formula & space group & case & method & S (900 K, doping 1e+18 cm⁻³) [μV K⁻¹] & S (900 K, doping 1e+19 cm⁻³) [μV K⁻¹] & S (900 K, doping 1e+20 cm⁻³) [μV K⁻¹] & S (900 K, doping 1e+21 cm⁻³) [μV K⁻¹] \\
\hline
BaZrGe2O7 & C2 & electrons & HSE06+SOC & -551 & -354 & -173 & -71 \\